Calculated properties

| crystal | functional | remark | 100 K thermal conductivity by the Allen-Feldman (AF) method [W/mK] | 150 K thermal conductivity by the Allen-Feldman (AF) method [W/mK] | 200 K thermal conductivity by the Allen-Feldman (AF) method [W/mK] | 250 K thermal conductivity by the Allen-Feldman (AF) method [W/mK] | 400 K thermal conductivity by the Allen-Feldman (AF) method [W/mK] | 500 K thermal conductivity by the Allen-Feldman (AF) method [W/mK] |
|---|---|---|---|---|---|---|---|---|
| Ge–Se–S glass (31 at.% Ge, 57 at.% Se and 12 at.% S) | r2SCAN+rVV10 | a learned potential made the glass; this method failed its lab check; its conductivities tend to be low | 0.135 | 0.145 | 0.149 | 0.152 | 0.155 | 0.155 |